Computed values

According to LAK on r2SCAN geometries, F-43m InAs containing 6.6×10²⁰ cm⁻³ of Ge_As defects (3.7% of As sites) (periodic doping, neutral charge state, lattice vectors held at pristine r2SCAN+rVV10 values, SOC off) (remark: not checked against measurements) has a ΔE on doping of the lowest split VBM level of -0.407 eV, a share of the valence-band-edge spectral weight in the lowest split level of 13 %, a valence band edge shift due to doping (second split component from the bottom) of 0.160 eV and a spectral weight of the second-lowest sublevel of the split valence band edge of 86 %.
At the LAK on r2SCAN geometries level, F-43m GaAs with [Bi_As] = 1.4×10²¹ cm⁻³ (6.25% of As sites) (periodically repeated neutral dopants, lattice constants fixed at the undoped r2SCAN values, no SOC) (remark: not checked against measurements) shows a ΔE on doping of the lowest split VBM level of -0.873 eV, a share of the valence-band-edge spectral weight in the lowest split level of 7 %, a valence band edge shift due to doping (second split component from the bottom) of 0.169 eV and a spectral weight of the second-lowest sublevel of the split valence band edge of 91 %.
According to LAK on r2SCAN geometries, F-43m InP containing 7.3×10²⁰ cm⁻³ of Ge_P defects (3.7% of P sites) (periodic doping, neutral charge state, lattice vectors held at pristine r2SCAN+rVV10 values, SOC off) (remark: not checked against measurements; its carriers are neither clearly free nor bound; the valence band edge is ill-defined) has a change in energy with doping of the lowest level split from the top of the valence band, for minority spin of -0.297 eV, a minority-spin spectral weight of the lowest level of the split valence band edge of 31 %, a doping-induced energy shift of the second-lowest VBM sublevel, minority spin of 0.281 eV and a spectral weight of the second-lowest minority-spin level derived from the valence-band edge of 68 %.
At the LAK on r2SCAN geometries level, InGaZnO4 (R3m) with La on 25% of the Zn sites (3.1×10²¹ cm⁻³) (crystal with Ga and Zn in separate layers, periodic array of neutral dopants, at the undoped r2SCAN lattice, no spin-orbit coupling) (remark: not checked against measurements; the valence band edge is ill-defined) shows a ΔE on doping of the lowest split VBM level of -1.062 eV, a share of the valence-band-edge spectral weight in the lowest split level of 8 %, a valence band edge shift due to doping (second split component from the bottom) of -0.908 eV, a spectral weight of the second-lowest sublevel of the split valence band edge of 16 %, a shift on doping of the third-lowest level into which the valence band edge splits of -0.524 eV and a spectral weight of the third-lowest level into which the valence band edge splits of 41 %.
At the HSE06 on r2SCAN geometries level, Lu-doped ZnO (P63mc, 6.25% of Zn sites substituted, 2.6×10²¹ cm⁻³) (periodically repeated neutral dopants, lattice constants fixed at the undoped r2SCAN values, no SOC) (remark: not checked against measurements) shows a ΔE on doping of the lowest split VBM level of -0.616 eV, a share of the valence-band-edge spectral weight in the lowest split level of 8 %, a valence band edge shift due to doping (second split component from the bottom) of -0.029 eV and a spectral weight of the second-lowest sublevel of the split valence band edge of 77 %.
According to HSE06 on r2SCAN geometries, F-43m SiGe with [N_Ge] = 1.5×10²¹ cm⁻³ (6.25% of Ge sites) (chemically ordered alloy, ordered neutral dopants, lattice constants fixed at pristine r2SCAN values, dopant site symmetry 3m, SOC neglected) (remark: not checked against measurements; another form is close in energy, and other methods may prefer it) has a change in energy with doping of the lowest level split from the top of the valence band, for minority spin of -0.146 eV, a minority-spin spectral weight of the lowest level of the split valence band edge of 55 %, a doping-induced energy shift of the second-lowest VBM sublevel, minority spin of -0.041 eV and a spectral weight of the second-lowest minority-spin level derived from the valence-band edge of 24 %.
At the TASK on r2SCAN geometries level, 3C-SiC (F-43m) with B on 6.25% of the C sites (3.0×10²¹ cm⁻³) (periodic array of neutral dopants, at the undoped r2SCAN lattice, no spin-orbit coupling) (remark: not checked against measurements) shows a ΔE on doping of the lowest split VBM level of -0.659 eV, a share of the valence-band-edge spectral weight in the lowest split level of 24 %, a valence band edge shift due to doping (second split component from the bottom) of 0.495 eV and a spectral weight of the second-lowest sublevel of the split valence band edge of 74 %.
According to LAK on r2SCAN geometries, silicon (space group Fd-3m) substitutionally doped with indium to 2.3×10²⁰ atoms/cm³ (0.463 atomic percent) (periodically repeated neutral dopants, lattice constants fixed at the undoped r2SCAN values, no SOC) (remark: not checked against measurements) has a ΔE on doping of the lowest split VBM level of -0.293 eV, a share of the valence-band-edge spectral weight in the lowest split level of 17 %, a valence band edge shift due to doping (second split component from the bottom) of 0.099 eV and a spectral weight of the second-lowest sublevel of the split valence band edge of 81 %.
According to LAK on r2SCAN+rVV10 geometries, 2H-WS2 (P63/mmc) with N on 2.08% of the S sites (7.7×10²⁰ cm⁻³) (bulk layered crystal, periodic array of neutral dopants, at the undoped r2SCAN+rVV10 lattice, no spin-orbit coupling) (remark: not checked against measurements) has a ΔE on doping of the lowest split VBM level of -0.731 eV, a share of the valence-band-edge spectral weight in the lowest split level of 13 %, a valence band edge shift due to doping (second split component from the bottom) of 0.174 eV and a spectral weight of the second-lowest sublevel of the split valence band edge of 83 %.
At the TASK on r2SCAN geometries level, F-43m InP containing 6.1×10²⁰ cm⁻³ of Si_P defects (3.12% of P sites) (periodic doping, neutral charge state, lattice vectors held at pristine r2SCAN+rVV10 values, SOC off) (remark: not checked against measurements) shows a ΔE on doping of the lowest split VBM level of -0.567 eV, a share of the valence-band-edge spectral weight in the lowest split level of 10 %, a valence band edge shift due to doping (second split component from the bottom) of 0.155 eV and a spectral weight of the second-lowest sublevel of the split valence band edge of 89 %.
At the TASK on r2SCAN geometries level, Te-doped GaN (P63mc, 6.25% of N sites substituted, 2.7×10²¹ cm⁻³) (periodically repeated neutral dopants, lattice constants fixed at the undoped r2SCAN values, no SOC) (remark: not checked against measurements; its carriers are neither clearly free nor bound; the valence band edge is ill-defined) shows a ΔE on doping of the lowest split VBM level of -0.303 eV, a share of the valence-band-edge spectral weight in the lowest split level of 64 %, a valence band edge shift due to doping (second split component from the bottom) of 1.184 eV and a spectral weight of the second-lowest sublevel of the split valence band edge of 26 %.
At the LAK on r2SCAN geometries level, germanium (space group Fd-3m) substitutionally doped with thallium to 6.8×10²⁰ atoms/cm³ (1.56 atomic percent) (periodic dopants in charge state q = 0, undoped lattice parameters from r2SCAN, w/o SOC, CB edge taken as E_c(L)) (remark: not checked against measurements) shows a ΔE on doping of the lowest split VBM level of -0.821 eV, a share of the valence-band-edge spectral weight in the lowest split level of 9 %, a valence band edge shift due to doping (second split component from the bottom) of 0.180 eV and a spectral weight of the second-lowest sublevel of the split valence band edge of 89 %.
At the TASK on r2SCAN geometries level, β-Ga₂O₃:Br (C2/m) with [Br] = 1.6×10²¹ cm⁻³ (2.78% of the O sites) (periodic array of neutral dopants, site beside 3 Ga (1 of them tetrahedral), at the undoped r2SCAN lattice, no spin-orbit coupling) (remark: not checked against measurements; forms that distort the whole host were lower) shows a ΔE on doping of the lowest split VBM level of -0.267 eV, a share of the valence-band-edge spectral weight in the lowest split level of 17 %, a valence band edge shift due to doping (second split component from the bottom) of -0.013 eV, a spectral weight of the second-lowest sublevel of the split valence band edge of 9 %, a shift on doping of the third-lowest level into which the valence band edge splits of 0.124 eV and a spectral weight of the third-lowest level into which the valence band edge splits of 65 %.
According to TASK on r2SCAN geometries, 3C-SiC (F-43m) with N on 3.12% of the Si sites (1.5×10²¹ cm⁻³) (periodic array of neutral dopants, at the undoped r2SCAN lattice, site symmetry 3m, no spin-orbit coupling) (remark: not checked against measurements; the valence band edge is ill-defined) has a change in energy with doping of the lowest level split from the top of the valence band, for minority spin of -0.662 eV, a minority-spin spectral weight of the lowest level of the split valence band edge of 11 %, a doping-induced energy shift of the second-lowest VBM sublevel, minority spin of 0.004 eV, a spectral weight of the second-lowest minority-spin level derived from the valence-band edge of 64 %, a shift on doping of the third-lowest level into which the valence band edge splits (minority spin) of 0.624 eV and a spectral weight of the third-lowest level into which the valence band edge splits (minority spin) of 21 %.
According to LAK on r2SCAN geometries, SnO₂ (P42/mnm) heavily doped with P to 1.7×10²¹ cm⁻³ (6.25% substitution of Sn) (periodically repeated neutral dopants, lattice constants fixed at the undoped r2SCAN values, no SOC) (remark: not checked against measurements) has a ΔE on doping of the lowest split VBM level of -0.352 eV, a share of the valence-band-edge spectral weight in the lowest split level of 8 %, a valence band edge shift due to doping (second split component from the bottom) of 0.147 eV and a spectral weight of the second-lowest sublevel of the split valence band edge of 86 %.
According to LAK on r2SCAN geometries, In₂O₃ (Ia-3) doped with aluminum to 9.5×10²⁰ cm⁻³ (3.12% of the indium sites) (periodically repeated neutral dopants, site with 6 O neighbors and point symmetry -3, r2SCAN lattice constants of the pristine host, no SOC) (remark: not checked against measurements; another form is close in energy, and other methods may prefer it) has a ΔE on doping of the lowest split VBM level of -0.213 eV, a share of the valence-band-edge spectral weight in the lowest split level of 8 %, a valence band edge shift due to doping (second split component from the bottom) of 0.037 eV and a spectral weight of the second-lowest sublevel of the split valence band edge of 87 %.
According to TASK on r2SCAN geometries, the P6₃mc phase of ZnO with 1.39% of its zinc atoms replaced by zirconium (5.9×10²⁰ cm⁻³) (periodically repeated neutral dopants, lattice constants fixed at the undoped r2SCAN values, no SOC) (remark: not checked against measurements) has a ΔE on doping of the lowest split VBM level of -0.303 eV, a share of the valence-band-edge spectral weight in the lowest split level of 17 %, a valence band edge shift due to doping (second split component from the bottom) of 0.063 eV and a spectral weight of the second-lowest sublevel of the split valence band edge of 75 %.
According to LAK on r2SCAN geometries, Si-doped ZnO (P63mc, 6.25% of Zn sites substituted, 2.6×10²¹ cm⁻³) (periodically repeated neutral dopants, lattice constants fixed at the undoped r2SCAN values, no SOC) (remark: not checked against measurements) has a ΔE on doping of the lowest split VBM level of -0.694 eV, a share of the valence-band-edge spectral weight in the lowest split level of 8 %, a valence band edge shift due to doping (second split component from the bottom) of -0.039 eV and a spectral weight of the second-lowest sublevel of the split valence band edge of 67 %.
According to LAK on r2SCAN geometries, the P6₃mc phase of ZnO with 1.39% of its zinc atoms replaced by antimony (5.9×10²⁰ cm⁻³) (regular array of uncharged dopant atoms, r2SCAN-optimized cell of the undoped host, site point group 3m, spin-orbit effects omitted) (remark: not checked against measurements; another form is close in energy, and other methods may prefer it) has a ΔE on doping of the lowest split VBM level of -0.275 eV, a share of the valence-band-edge spectral weight in the lowest split level of 14 %, a valence band edge shift due to doping (second split component from the bottom) of 0.039 eV and a spectral weight of the second-lowest sublevel of the split valence band edge of 81 %.
According to LAK on r2SCAN geometries, In2O3 (Ia-3) with Zr on 6.25% of the In sites (1.9×10²¹ cm⁻³) (periodic array of neutral dopants, site beside 6 O, at the undoped r2SCAN lattice, site symmetry 2, no spin-orbit coupling) (remark: not checked against measurements; another form is close in energy, and other methods may prefer it) has a ΔE on doping of the lowest split VBM level of -0.155 eV, a share of the valence-band-edge spectral weight in the lowest split level of 38 %, a valence band edge shift due to doping (second split component from the bottom) of -0.064 eV and a spectral weight of the second-lowest sublevel of the split valence band edge of 51 %.
At the LAK on r2SCAN geometries level, the P6₃mc phase of ZnO with 1.39% of its oxygen atoms replaced by fluorine (5.9×10²⁰ cm⁻³) (periodically repeated neutral dopants, lattice constants fixed at the undoped r2SCAN values, no SOC) (remark: not checked against measurements) shows a ΔE on doping of the lowest split VBM level of -0.258 eV, a share of the valence-band-edge spectral weight in the lowest split level of 10 %, a valence band edge shift due to doping (second split component from the bottom) of 0.010 eV and a spectral weight of the second-lowest sublevel of the split valence band edge of 87 %.
According to LAK on r2SCAN geometries, Hf-doped ZnO (P63mc, 6.25% of Zn sites substituted, 2.6×10²¹ cm⁻³) (periodically repeated neutral dopants, lattice constants fixed at the undoped r2SCAN values, no SOC) (remark: not checked against measurements) has a ΔE on doping of the lowest split VBM level of -0.629 eV, a share of the valence-band-edge spectral weight in the lowest split level of 10 %, a valence band edge shift due to doping (second split component from the bottom) of 0.045 eV and a spectral weight of the second-lowest sublevel of the split valence band edge of 67 %.
According to r2SCAN, cubic SiC (3C, F-43m) doped with 4.5×10²⁰ cm⁻³ Bi (0.926% of the C sites) (periodically repeated neutral dopants, lattice constants fixed at the undoped r2SCAN values, no SOC) (remark: not checked against measurements; the valence band edge is ill-defined) has a ΔE on doping of the lowest split VBM level of -0.117 eV, a share of the valence-band-edge spectral weight in the lowest split level of 64 %, a valence band edge shift due to doping (second split component from the bottom) of 0.286 eV and a spectral weight of the second-lowest sublevel of the split valence band edge of 32 %.
At the HSE06 on r2SCAN geometries level, In2O3 (Ia-3) with Lu on 6.25% of the In sites (1.9×10²¹ cm⁻³) (periodic array of neutral dopants, site beside 6 O, at the undoped r2SCAN lattice, site symmetry 2, no spin-orbit coupling) (remark: not checked against measurements; another form is close in energy, and other methods may prefer it) shows a ΔE on doping of the lowest split VBM level of -0.096 eV, a share of the valence-band-edge spectral weight in the lowest split level of 10 %, a valence band edge shift due to doping (second split component from the bottom) of -0.008 eV and a spectral weight of the second-lowest sublevel of the split valence band edge of 82 %.
At the HSE06 on r2SCAN geometries level, F-43m InP with [Si_P] = 1.2×10²¹ cm⁻³ (6.25% of P sites) (periodic doping, neutral charge state, lattice vectors held at pristine r2SCAN+rVV10 values, SOC off) (remark: not checked against measurements) shows a ΔE on doping of the lowest split VBM level of -0.675 eV, a share of the valence-band-edge spectral weight in the lowest split level of 10 %, a valence band edge shift due to doping (second split component from the bottom) of 0.248 eV and a spectral weight of the second-lowest sublevel of the split valence band edge of 89 %.
According to TASK on r2SCAN geometries, SiGe (F-43m) with In on 3.12% of the Ge sites (7.3×10²⁰ cm⁻³) (ordered alloy, periodic array of neutral dopants, at the undoped r2SCAN lattice, no spin-orbit coupling) (remark: not checked against measurements) has a ΔE on doping of the lowest split VBM level of -0.913 eV, a share of the valence-band-edge spectral weight in the lowest split level of 8 %, a valence band edge shift due to doping (second split component from the bottom) of 0.175 eV and a spectral weight of the second-lowest sublevel of the split valence band edge of 91 %.
According to LAK on r2SCAN geometries, SnO₂ (P42/mnm) heavily doped with S to 1.1×10²¹ cm⁻³ (2.08% substitution of O) (periodic array of neutral dopants, at the undoped r2SCAN lattice, site symmetry m, no spin-orbit coupling) (remark: not checked against measurements; another form is close in energy, and other methods may prefer it; the valence band edge is ill-defined) has a ΔE on doping of the lowest split VBM level of -0.117 eV, a share of the valence-band-edge spectral weight in the lowest split level of 71 %, a valence band edge shift due to doping (second split component from the bottom) of 0.313 eV and a spectral weight of the second-lowest sublevel of the split valence band edge of 22 %.
At the TASK on r2SCAN geometries level, F-43m SiGe containing 7.3×10²⁰ cm⁻³ of In_Si defects (3.12% of Si sites) (chemically ordered alloy, periodic neutral impurities, r2SCAN lattice of the undoped host, spin-orbit coupling neglected) (remark: not checked against measurements) shows a ΔE on doping of the lowest split VBM level of -0.878 eV, a share of the valence-band-edge spectral weight in the lowest split level of 9 %, a valence band edge shift due to doping (second split component from the bottom) of 0.177 eV and a spectral weight of the second-lowest sublevel of the split valence band edge of 89 %.
At the r2SCAN level, In₂O₃ (Ia-3) doped with thallium to 9.5×10²⁰ cm⁻³ (3.12% of the indium sites) (periodically repeated neutral dopants, site with 6 O neighbors and point symmetry 2, r2SCAN lattice constants of the pristine host, no SOC) (remark: not checked against measurements; another form is close in energy, and other methods may prefer it) shows a ΔE on doping of the lowest split VBM level of -0.001 eV, a share of the valence-band-edge spectral weight in the lowest split level of 72 %, a valence band edge shift due to doping (second split component from the bottom) of 0.063 eV and a spectral weight of the second-lowest sublevel of the split valence band edge of 23 %.
At the LAK on r2SCAN geometries level, P63mc 4H-SiC with 2.08% Ge occupancy of the C sublattice (1.0×10²¹ cm⁻³) (charge-neutral periodic doping, quasicubic site bonded to 4 silicon atoms, cell fixed to the undoped r2SCAN lattice, dopant site symmetry 3m, no spin-orbit interaction) (remark: not checked against measurements; another form is close in energy, and other methods may prefer it) shows a ΔE on doping of the lowest split VBM level of -0.294 eV, a share of the valence-band-edge spectral weight in the lowest split level of 44 %, a valence band edge shift due to doping (second split component from the bottom) of 0.361 eV and a spectral weight of the second-lowest sublevel of the split valence band edge of 51 %.
At the TASK on r2SCAN geometries level, Ti-doped ZnO (P63mc, 6.25% of Zn sites substituted, 2.6×10²¹ cm⁻³) (periodically repeated neutral dopants, lattice constants fixed at the undoped r2SCAN values, no SOC) (remark: not checked against measurements; dopant states pin the Fermi level, so the carrier count is an estimate) shows a doping-induced shift of the lowest level of the split valence band edge (majority spin) of -0.622 eV, a spectral weight, lowest split VBM level (majority spin) of 8 %, an energy of the second-lowest majority-spin VBM-derived level relative to the undoped VBM of -0.025 eV and a spectral weight of the second-lowest VBM-derived level (majority spin) of 75 %.
According to r2SCAN, Si (Fd-3m) with N on 3.12% of the Si sites (1.5×10²¹ cm⁻³) (periodic array of neutral dopants, at the undoped r2SCAN lattice, site symmetry 3m, no spin-orbit coupling) (remark: not checked against measurements; another form is close in energy, and other methods may prefer it) has a change in energy with doping of the lowest level split from the top of the valence band, for minority spin of -0.111 eV, a minority-spin spectral weight of the lowest level of the split valence band edge of 56 %, a doping-induced energy shift of the second-lowest VBM sublevel, minority spin of 0.001 eV and a spectral weight of the second-lowest minority-spin level derived from the valence-band edge of 23 %.